[DFT-HSE06] AlGa3C2O2 (#42): highest zone-center phonon frequency of the computed cell = 789.6 cm-1, mixing energy relative to Al2CO and Ga2CO in the P-4m2 structure = -10.47 meV per atom
[r2SCAN+SOC] Ta-W-Ru compound Ta2W3Ru2 (#166): ΔHf = 0.0 eV atom⁻¹
[DFT-r2SCAN] Ti-Ta compound Ti3Ta (#63): calculated energy band gap = 0.0 eV [experiment: Ti3Ta (phase not stated): band gap 0 eV (a metal, no gap)]
[r2SCAN+rVV10] AgPbBr3 (Pm), +2.4% biaxial strain in the (001) plane: E(ε) − E(0) = 2.802 meV per atom, mean in-plane stress (negative in compression) = 0.492 GPa